- ordered In₀.₅Ga₀.₅P₀.₇₅Sb₀.₂₅ in Amm2, #38, biaxially strained by +2% in the (010) plane: MACE-MPA-0 (machine-learned potential) total energy per atom referenced to zero strain 7.131 meV atom⁻¹, average in-plane stress (σ_xx + σ_yy)/2 (tensile > 0) 2.196 GPa
- NiPtFe₂ in P2/m, #10: DFT (PBEsol) formation energy per atom -0.05 eV atom⁻¹